DFT results

HISS predicts that In2Al3P3As2 (space group R3m) has a calculated band gap of 1.79 eV. DD-r²SCANH gives Tl2ZrCl4IBr (space group Cm) a calculated band gap of 4.51 eV. HSE06 predicts that S3 Se1 Te4 Zr4 (space group P3m1) (in the unit cell of Sn$_{4}$S$_{3}$SeTe$_{4}$) has a calculated band gap of 0.29 eV. LDA gives Ga1 Sc2 Zn1 (space group Fm$\bar{3}$m) a calculated band gap of 0.00 eV.